When orthorhombic LaSO in No. 64 (-1.2% equibiaxial strain in (010)) is calculated with PBEsol+D3(BJ), the ΔE vs. the undeformed cell is 2.944 meV/atom and the average in-plane stress (tensile positive) is -2.181 GPa. When trigonal GeSc$_{4}$Se$_{7}$ in No. 164 (+0.75% uniaxial deformation along [11$\bar{2}$0]) is calculated with rev-vdW-DF2, the ΔE vs. the undeformed cell is 0.339 meV/atom and the applied uniaxial stress (σ > 0 for tension) is 0.635 GPa. When trigonal Hg$_{3}$Zn$_{3}$S$_{4}$Se$_{2}$ in No. 156 (-1.5% uniaxial deformation along [11$\bar{2}$0]) is calculated with DFT-r2SCAN, the ΔE vs. the undeformed cell is 0.994 meV/atom and the applied uniaxial stress (σ > 0 for tension) is -0.874 GPa. We ran rev-vdW-DF2 on trigonal hafnium tungstate in No. 164 (+1% equibiaxial strain in (0001)) and found that its ΔE vs. the undeformed cell is 1.360 meV/atom and its average in-plane stress (tensile positive) is 1.079 GPa. We ran MACE-MPA-0 (machine-learned potential) on monoclinic Sr$_{4}$Ca$_{2}$SnGeSe$_{8}$ in No. 12 (+3.6% shear, axes [001] and [010]) and found that its ΔE vs. the undeformed cell is 5.078 meV/atom and its shear stress component is 1.576 GPa. When rhombohedral PtAuAg$_{2}$ in No. 166 (-1.2% uniaxial deformation along [0001]) is calculated with DFT-r2SCAN (remark: doubtful), the ΔE vs. the undeformed cell is 1.219 meV/atom. When a sheet of CdSnSeTe (+1% biaxial strain in its plane) is calculated with DFT (LDA), the ΔE vs. the undeformed cell is 0.657 meV/atom and the average in-plane stress (tensile positive) is 0.396 N/m. When monoclinic Hg$_{3}$Zn$_{2}$Se$_{5}$ in No. 8 (+3% strain along the [100] axis, no transverse cell relaxation) is calculated with vdW-DF2, the ΔE vs. the undeformed cell is 5.118 meV/atom and the applied uniaxial stress (σ > 0 for tension) is 1.816 GPa. We ran DFT-PBEsol on Ga2Al4AsBi5 in P3m1 (+2% biaxial strain in the (11-20) plane) and found that its ΔE vs. the undeformed cell is 6.193 meV/atom and its average in-plane stress (tensile positive) is 1.558 GPa. When Sr4Ga6O12S in I-43m (+2.25% biaxial strain in the (001) plane, other dimensions held) is calculated with DFT-r2SCAN, the ΔE vs. the undeformed cell is 9.277 meV/atom and the average in-plane stress (tensile positive) is 3.667 GPa. When CuAl2S3I in Cm (+3% uniaxial strain along [100]) is calculated with DFT-PBEsol, the ΔE vs. the undeformed cell is 4.511 meV/atom and the applied uniaxial stress (σ > 0 for tension) is 2.197 GPa. We ran MACE-MPA-0 (machine-learned potential) on nickelphosphide (trinickel phosphide) (-1.2% uniaxial deformation along [001]) and found that its ΔE vs. the undeformed cell is 0.759 meV/atom and its applied uniaxial stress (σ > 0 for tension) is -1.869 GPa. When monoclinic TiSn$_{3}$S$_{4}$Se$_{4}$ in No. 6 (+3% strain along the [010] axis, no transverse cell relaxation) is calculated with r2SCAN+rVV10, the ΔE vs. the undeformed cell is 7.003 meV/atom and the applied uniaxial stress (σ > 0 for tension) is 3.202 GPa. We ran SevenNet-0 (machine-learned potential) on orthorhombic FeIr$_{2}$Co in No. 59 (+2% equibiaxial strain in (001)) and found that its ΔE vs. the undeformed cell is 9.356 meV/atom and its average in-plane stress (tensile positive) is 5.792 GPa. We ran rev-vdW-DF2 on monoclinic TiPt$_{2}$S$_{2}$Se$_{4}$ in No. 8 (+3% shear, axes [100] and [010]) and found that its ΔE vs. the undeformed cell is 2.542 meV/atom and its shear stress component is 1.316 GPa. When Ti5MoFe6 in Immm (+3.6% uniaxial strain along [100], other dimensions held) is calculated with DFT-PBEsol (remark: doubtful), the ΔE vs. the undeformed cell is 13.80 meV/atom.